We ran DFT-HSE06 on Zr-site Mg in monoclinic zirconium dioxide (P2₁/c) (charge -1, spin 1/2, about C1 symmetry, nucleus: Zr with 7 O at 2.05 to 2.25 Å, 2.25 Å from the atom with the most spin) (remark: this charge is never the stable one; the isotropic part is numerically unsure by about 3 MHz; the isotropic part lacks core polarization) and found that its ⁹¹Zr principal hyperfine coupling constant of smallest magnitude is 8.76 MHz, its intermediate-magnitude principal value of the ⁹¹Zr hyperfine tensor is 9.40 MHz and its largest-magnitude principal value of the ⁹¹Zr hyperfine tensor is 10.8 MHz. When interstitial H next to interstitial H in HfZrO4 (Pc) (polar orthorhombic phase, Hf and Zr in alternate (001) planes, charge -1, spin 1/2, about C1 symmetry, nucleus: Zr with 1 H at 2.10 Å and 7 O at 2.10 to 2.37 Å, with the most spin) is calculated with DFT-HSE06 (remark: hardly checked against measurements for such a metal; this charge is never the stable one; much of the isotropic part may be the PAW potential's error; the isotropic part is numerically unsure by about 3 MHz; the orbital term is left out, and may be large; the isotropic part lacks core polarization), the ⁹¹Zr principal hyperfine coupling constant of smallest magnitude is 11.7 MHz, the intermediate-magnitude principal value of the ⁹¹Zr hyperfine tensor is 34.8 MHz and the largest-magnitude principal value of the ⁹¹Zr hyperfine tensor is 39.0 MHz.